Calculated properties

formula & system & functional & remark & infrared intensity (per cell, summed over both in-plane directions) [km/mol] \\
\hline
α-cristobalite SiO2(101) surface with 4.9 single silanol groups per nm² & band of the bend of OH bonded to Si (mixed with the Si-O stretch of OH bonded to Si; motion of the slab's own bonds; 3 modes per cell) at the reacting site after the step Ga-O-H* + HfCl4 → Ga-O-HfCl3* + HCl (earlier: GaMe3 binds at O-H and loses Me as CH4, then H2O replaces the grafted group's Me with OH, releasing CH4 (twice)), 1.6 nm² cell & DFT-PBEsol & not checked against measurements; another conformer than in r2SCAN+rVV10; the product may have lower forms; rough, from few k-points & 800 \\